{"formula": "LaCu4Si2", "sg": "Cmmm, No. 65", "xc": "r2SCAN", "remark": "metallic, and in good metals electrons carry most of the heat", "bulk over shear modulus": 1.79, "longitudinal sound speed [km/s]": 5.48, "transverse sound speed [km/s]": 3.10, "mean sound speed [km/s]": 3.45, "Debye temperature [K]": 412, "minimum lattice thermal conductivity [W/(m K)]": 1.0}
{"formula": "MnPO4·H2O", "sg": "C2/c", "xc": "r2SCAN+U", "bulk over shear modulus": 1.77, "longitudinal sound speed [km/s]": 6.32, "transverse sound speed [km/s]": 3.59, "mean sound speed [km/s]": 3.99, "Debye temperature [K]": 553, "minimum lattice thermal conductivity [W/(m K)]": 1.6}
{"formula": "Ca2ScIr4Ge3", "sg": "P-4m2, No. 115", "xc": "r2SCAN", "remark": "metallic, and in good metals electrons carry most of the heat", "bulk over shear modulus": 2.67, "longitudinal sound speed [km/s]": 4.56, "transverse sound speed [km/s]": 2.28, "mean sound speed [km/s]": 2.56, "Debye temperature [K]": 288, "minimum lattice thermal conductivity [W/(m K)]": 0.73}
{"formula": "CuV2O6", "sg": "P-1, No. 2", "xc": "r2SCAN", "bulk over shear modulus": 1.41, "longitudinal sound speed [km/s]": 4.58, "transverse sound speed [km/s]": 2.76, "mean sound speed [km/s]": 3.05, "Debye temperature [K]": 394, "minimum lattice thermal conductivity [W/(m K)]": 1.1}
{"formula": "La2AgO4", "sg": "I4/mmm, No. 139", "xc": "r2SCAN", "remark": "metallic, and in good metals electrons carry most of the heat", "bulk over shear modulus": 2.34, "longitudinal sound speed [km/s]": 5.40, "transverse sound speed [km/s]": 2.81, "mean sound speed [km/s]": 3.15, "Debye temperature [K]": 378, "minimum lattice thermal conductivity [W/(m K)]": 1.0}
{"formula": "La2CoZnTe", "sg": "P4/mmm, No. 123", "xc": "r2SCAN+rVV10", "remark": "metallic, and in good metals electrons carry most of the heat", "bulk over shear modulus": 1.94, "longitudinal sound speed [km/s]": 3.93, "transverse sound speed [km/s]": 2.17, "mean sound speed [km/s]": 2.42, "Debye temperature [K]": 246, "minimum lattice thermal conductivity [W/(m K)]": 0.54}
{"formula": "KBiS2", "sg": "R-3m, No. 166", "xc": "r2SCAN+rVV10", "bulk over shear modulus": 1.68, "longitudinal sound speed [km/s]": 4.09, "transverse sound speed [km/s]": 2.35, "mean sound speed [km/s]": 2.61, "Debye temperature [K]": 260, "minimum lattice thermal conductivity [W/(m K)]": 0.55}
{"formula": "Ca2ScHfSb4", "sg": "P2/m, No. 10", "xc": "r2SCAN+rVV10", "remark": "metallic, and in good metals electrons carry most of the heat", "bulk over shear modulus": 2.05, "longitudinal sound speed [km/s]": 4.03, "transverse sound speed [km/s]": 2.19, "mean sound speed [km/s]": 2.45, "Debye temperature [K]": 240, "minimum lattice thermal conductivity [W/(m K)]": 0.51}